RPBE on r2SCAN geometries predicts that Re on Ru's site in amorphous Ru70Ta30 (mean over sites) (remark: not checked against measurements; a learned potential made the glass; sites were chosen for an easy hop of the host's atom) has a binding energy of the solute–V_Ru pair at neighbouring sites (positive = bound) of 0.00 eV and a migration barrier into a neighboring Ru vacancy of 0.46 eV.
RPBE on r2SCAN geometries gives Pt_Ru in a-Ru₇₀Ta₃₀ (site-averaged) (remark: not checked against measurements; a learned potential made the glass; sites were chosen for an easy hop of the host's atom) a binding energy of the solute–V_Ru pair at neighbouring sites (positive = bound) of 0.16 eV and a migration barrier into a neighboring Ru vacancy of 0.25 eV.